tetragonal Mn$_{2}$FePtPd$_{2}$ (P4mm, tetragonal)
functional: optB88-vdW
remark: not the ground state
magnetic moment per atom: 1.96 μB/atom

tetragonal HfZrIr$_{2}$Co$_{2}$In$_{2}$ (P$\bar{4}$m2, tetragonal)
functional: DFT (LDA)
magnetic moment per atom: 0.22 μB/atom

monoclinic Mg$_{2}$MnIBr$_{5}$ (Cm, monoclinic), AFM stacking of FM (010) layers
functional: rVV10
magnetic moment per atom: 0.00 μB/atom

cubic Ba$_{2}$UMnS$_{6}$ (Fm$\bar{3}$m, cubic), +1% axial strain in the [110] direction
functional: DFT (PBEsol)
magnetic moment per atom: 0.50 μB/atom

hexagonal MnWN$_{2}$ (P6$_{3}$/mmc, hexagonal)
functional: PBEsol+SOC
magnetic moment per atom: 0.62 μB/atom

monoclinic FeCo$_{3}$Pt (P2$_{1}$/m, monoclinic)
functional: DFT (PBEsol)
magnetic moment per atom: 1.59 μB/atom

KNaPuCl6 (Cm)
functional: MGGAC
magnetic moment per atom: 0.44 μB/atom

perovskite LuNiO$_{3}$ (Pnma, orthorhombic), applied [010]–[100] shear of +6.75%
functional: DFT (r2SCAN)
magnetic moment per atom: 0.20 μB/atom

cubic HfCrRuAl (F$\bar{4}$3m, cubic), (111) biaxial strain, ε$_{∥}$ = +2.4%, ε$_{⊥}$ = 0
functional: r²SCAN+SOC
magnetic moment per atom: 0.75 μB/atom

trigonal V$_{2}$Sn$_{2}$S$_{7}$Se (P3m1, trigonal)
functional: optB86b-vdW
magnetic moment per atom: 0.17 μB/atom

orthorhombic MnB$_{4}$ (Immm, orthorhombic)
functional: r²SCAN+SOC
magnetic moment per atom: 0.13 μB/atom

tetragonal TaW$_{6}$Co (P4/mmm, tetragonal)
functional: hybrid DFT (HSE06)
magnetic moment per atom: 0.29 μB/atom

tetragonal FePt$_{2}$Ni (P4/mmm, tetragonal), -0.75% equibiaxial strain in (001)
functional: DFT (LDA)
magnetic moment per atom: 1.14 μB/atom

rhombohedral Fe$_{6}$Co (R$\bar{3}$m, rhombohedral), at 3 GPa
functional: HSEsol
magnetic moment per atom: 2.61 μB/atom

monoclinic NaMnO$_{2}$ (P2/c, monoclinic), -1.5% axial strain in the [001] direction
functional: DFT (r2SCAN)
magnetic moment per atom: 0.00 μB/atom

orthorhombic Mg$_{2}$VSb$_{3}$ (Cmc2$_{1}$, orthorhombic), using the Mg$_{2}$PSb$_{3}$ cell parameters
functional: DFT (r2SCAN)
magnetic moment per atom: 0.37 μB/atom

monoclinic Co$_{2}$Ru$_{4}$Ni$_{6}$Cu$_{3}$ (C2/m, monoclinic), -2.25% axial strain in the [010] direction
functional: DFT (r2SCAN)
magnetic moment per atom: 0.47 μB/atom

tetragonal Ba$_{2}$CuFeO$_{3}$S (P4/nmm, tetragonal), -2.4% equibiaxial strain in (100)
functional: DFT (LDA)
magnetic moment per atom: 0.56 μB/atom

tetragonal MnPt$_{2}$Sb (I4/mmm, tetragonal)
functional: optB88-vdW
magnetic moment per atom: 1.00 μB/atom

CuB2GeO6 (R-3), on the lattice of CdB2GeO6
functional: DFT (PBEsol)
magnetic moment per atom: 0.10 μB/atom

tetragonal MgVIr$_{4}$Ga$_{2}$ (P4/mmm, tetragonal)
functional: DFT (PBEsol)
magnetic moment per atom: 0.12 μB/atom

tetragonal Y$_{2}$MnNi$_{4}$As$_{3}$ (P$\bar{4}$m2, tetragonal)
functional: MS1
magnetic moment per atom: 0.40 μB/atom

orthorhombic MnFe$_{5}$Ga$_{6}$ (Immm, orthorhombic)
functional: DFT (PBEsol)
remark: not the ground state
magnetic moment per atom: 0.89 μB/atom

tetragonal MnCoCd$_{2}$ (P4/mmm, tetragonal)
functional: DFT (r2SCAN)
magnetic moment per atom: 1.42 μB/atom